galena (lead sulfide); r2SCAN+rVV10 (remark: from a repeat of the vibrations alone); transverse optical phonon frequency at the Γ point 63.3 cm-1; vs experiment: zone-centre TO phonon 67 cm⁻¹ (NaCl type, 77 K)
zincochromite (zinc chromite); r2SCAN (remark: the highest polar mode's); transverse optical phonon frequency at the Γ point 608 cm-1
cubic mercury telluride (space group F-43m); LAK; transverse optical phonon frequency at the Γ point 83.3 cm-1; vs experiment: zone-centre TO phonon 118 cm⁻¹ (300 K)
alpha-cesium chloride (space group Pm-3m); PET-OMAD, harmonic, on a structure that the potential relaxed and DFT didn't; transverse optical phonon frequency at the Γ point 90.9 cm-1; vs experiment: zone-centre TO phonon 99 cm⁻¹ (infrared reflectivity oscillator fit)
wolframite-type magnesium tungstate; r2SCAN (remark: the highest polar mode's); transverse optical phonon frequency at the Γ point 882 cm-1
monoclinic lanthanum vanadate; r2SCAN0 (remark: the highest polar mode's); transverse optical phonon frequency at the Γ point 928 cm-1
xenotime yttrium phosphate (space group I4_1/amd); PBEsol (remark: the highest polar mode's); transverse optical phonon frequency at the Γ point 1036 cm-1
calcium oxide (CaO); LAK; transverse optical phonon frequency at the Γ point 284 cm-1; vs experiment: zone-centre TO phonon 300 cm⁻¹ (infrared)